First-principles data

Crystal & System & Method & Remark & Result \\
\hline
amorphous In-Ga-Zn oxide (In:Ga:Zn = 1:1:2) & O atom (bonded to 1 In, 1 Ga and 2 Zn; 2.70 Å from the defect) at an O vacancy (charge +2; the missing O was bonded to 2 In, 1 Ga and 1 Zn; nearest metals In at 2.3 Å, Zn at 2.5 Å, Ga at 2.8 Å, In at 2.8 Å and Ga at 3.0 Å) & DFT (r2SCAN) & such values missed their lab check; a learned potential made the glass & ¹⁷O NMR quadrupolar coupling parameter C_Q -1.44 MHz; electric-field-gradient (EFG) asymmetry η 0.62 \\
a-InGaZnO (In:Ga:Zn = 1:4:1) & O atom (bonded to 3 Ga and 1 Zn; 3.06 Å from the defect) at interstitial H (charge +1; as a hydroxyl; nearest metals Zn at 2.5 Å, Ga at 2.6 Å, In at 2.6 Å, Ga at 2.8 Å and Ga at 2.8 Å) & LAK on r2SCAN geometries & such values missed their lab check; a learned potential made the glass; includes a lasting rearrangement of the glass & ¹⁷O NMR quadrupolar coupling parameter C_Q -1.17 MHz \\
amorphous In-Zn oxide (In:Zn = 1:3) & O atom (bonded to 4 Zn; 3.02 Å from the defect) at an O vacancy (charge 0; the missing O was bonded to 2 In and 1 Zn; nearest metals In at 2.0 Å, In at 2.1 Å, Zn at 2.6 Å, Zn at 2.8 Å and Zn at 3.4 Å) & DFT (r2SCAN) & such values missed their lab check; a learned potential made the glass; it may ionize in a larger cell; the sign means little, as η is near 1 & ¹⁷O NMR quadrupolar coupling parameter C_Q 1.78 MHz; electric-field-gradient (EFG) asymmetry η 0.90 \\
a-InGaO (In:Ga = 1:1) & O atom (bonded to 3 Ga; 3.03 Å from the defect) at an O vacancy (charge +2; the missing O was bonded to 1 In and 2 Ga; nearest metals Ga at 1.7 Å, Ga at 1.8 Å, In at 2.1 Å, Ga at 2.9 Å and Ga at 3.2 Å) & HSE06 on r2SCAN geometries & such values missed their lab check; a learned potential made the glass; includes a lasting rearrangement of the glass & ¹⁷O NMR quadrupolar coupling parameter C_Q 5.70 MHz \\
amorphous Ga-Zn oxide (Ga:Zn = 1:2) & O atom (bonded to 4 Zn at 1.92 to 2.16 Å), defect-free, quenched sample 3 & HSE06 on r2SCAN geometries & such values missed their lab check; a learned potential made the glass & ¹⁷O NMR quadrupolar coupling parameter C_Q -1.29 MHz \\
a-InGaZnO (In:Ga:Zn = 3:1:1) & O atom (bonded to 2 In and 1 Ga; 2.89 Å from the defect) at an O vacancy (charge +2; the missing O was bonded to 4 In; nearest metals In at 2.2 Å, In at 2.5 Å, In at 2.6 Å, In at 2.7 Å and In at 3.1 Å) & HSE06 on r2SCAN geometries & such values missed their lab check; a learned potential made the glass & ¹⁷O NMR quadrupolar coupling parameter C_Q 5.43 MHz \\
a-InGaZnO (In:Ga:Zn = 2:1:3) & O atom (bonded to 2 In and 1 Zn; 3.60 Å from the defect) at interstitial H (charge +1; as a hydroxyl; nearest metals In at 2.5 Å, In at 2.7 Å, In at 2.8 Å, Zn at 2.9 Å and Zn at 3.1 Å) & LAK on r2SCAN geometries & such values missed their lab check; a learned potential made the glass & ¹⁷O NMR quadrupolar coupling parameter C_Q 4.47 MHz \\
a-InGaZnO (In:Ga:Zn = 2:3:1) & O atom (bonded to 1 In, 2 Ga and 1 Zn; to 1 In and 2 Ga without the defect; 2.64 Å from the defect) at interstitial H (charge -1; as H on metal; nearest metals Ga at 1.7 Å, Zn at 1.7 Å, Ga at 2.5 Å, In at 3.5 Å and In at 3.6 Å) & HSE06 on r2SCAN geometries & such values missed their lab check; a learned potential made the glass; usually not the lowest form at this charge; includes a lasting rearrangement of the glass; the sign means little, as η is near 1 & ¹⁷O NMR quadrupolar coupling parameter C_Q -1.79 MHz \\
a-InGaZnO (In:Ga:Zn = 5:1:6) & O atom (neighbours Zn at 1.98 Å (which has 4 O), Zn at 1.98 Å (4 O), Zn at 2.07 Å (4 O), In at 2.17 Å (5 O); 2.45 Å from the defect) at an O vacancy holding one H (charge +1; as H on metal; the missing O was bonded to 2 In and 2 Zn; nearest metals In at 1.8 Å, In at 2.1 Å, Zn at 2.4 Å, Zn at 2.7 Å and Zn at 2.9 Å) & LAK on r2SCAN geometries & such values missed their lab check; a learned potential made the glass; includes a lasting rearrangement of the glass & ¹⁷O NMR quadrupolar coupling parameter C_Q 2.35 MHz; electric-field-gradient (EFG) asymmetry η 0.48 \\
a-InZnO (In:Zn = 5:1) & O atom (bonded to 3 In and 1 Zn; 2.89 Å from the defect) at an O vacancy with one H 3.7 Å away (charge -1; as H on metal; the missing O was bonded to 3 In; the metals nearest to the vacant site are In at 1.9 Å, In at 2.0 Å, In at 2.4 Å, In at 2.7 Å and Zn at 4.0 Å) & HSE06 on r2SCAN geometries & such values missed their lab check; a learned potential made the glass; the structure isn't a minimum in HSE06; it may ionize in a larger cell; metals trap two of the electrons, and in HSE06 such forms are almost never as stable as charge +1 & ¹⁷O NMR quadrupolar coupling parameter C_Q 1.21 MHz \\
a-InZnO (In:Zn = 2:1) & O atom (bonded to 3 In and 1 Zn at 2.06 to 2.40 Å), quenched sample no. 4, free of defects & HSE06 on r2SCAN geometries & such values missed their lab check; a learned potential made the glass & ¹⁷O NMR quadrupolar coupling parameter C_Q 3.07 MHz \\
InGaZnO$_{4}$ (amorphous, quench rate = 3 K/ps) & O atom (bonded to 1 In, 1 Ga and 1 Zn; 2.98 Å from the defect) at interstitial H (charge -1; as a hydroxyl; nearest metals Zn at 2.5 Å, In at 2.6 Å, In at 2.7 Å, In at 2.7 Å and In at 2.7 Å) & HSE06 on r2SCAN geometries & such values missed their lab check; a learned potential made the glass; metals trap two of the electrons, and in HSE06 such forms are almost never as stable as charge +1; includes a lasting rearrangement of the glass & ¹⁷O NMR quadrupolar coupling parameter C_Q 5.48 MHz \\
a-InGaZnO (In:Ga:Zn = 1:2:1) & O atom (bonded to 1 Ga and 2 Zn at 1.80 to 1.93 Å), quenched sample no. 6, free of defects & DFT (r2SCAN) & such values missed their lab check; a learned potential made the glass & ¹⁷O NMR quadrupolar coupling parameter C_Q 5.15 MHz; electric-field-gradient (EFG) asymmetry η 0.61 \\
a-InGaZnO (In:Ga:Zn = 3:2:1) & O atom (bonded to 1 In and 2 Ga; 2.86 Å from the defect) at an O vacancy (charge +2; the missing O was bonded to 2 In, 1 Ga and 1 Zn; nearest metals In at 2.5 Å, Zn at 2.5 Å, In at 2.6 Å, Ga at 3.1 Å and Ga at 3.1 Å) & LAK on r2SCAN geometries & such values missed their lab check; a learned potential made the glass; the sign means little, as η is near 1 & ¹⁷O NMR quadrupolar coupling parameter C_Q 4.33 MHz \\
Ga$_{2}$O$_{3}$ with an amorphous structure & O atom (bonded to 3 Ga; 3.57 Å from the defect) at interstitial H (charge +1; as a hydroxyl; nearest metals Ga at 2.3 Å, Ga at 2.4 Å, Ga at 2.7 Å, Ga at 2.7 Å and Ga at 3.0 Å) & HSE06 on r2SCAN geometries & such values missed their lab check; a learned potential made the glass & ¹⁷O NMR quadrupolar coupling parameter C_Q 5.38 MHz \\
a-InGaO (In:Ga = 1:5) & O atom (bonded to 3 Ga at 1.88 to 2.08 Å), quenched sample no. 5, free of defects & HSE06 on r2SCAN geometries & such values missed their lab check; a learned potential made the glass & ¹⁷O NMR quadrupolar coupling parameter C_Q 4.33 MHz \\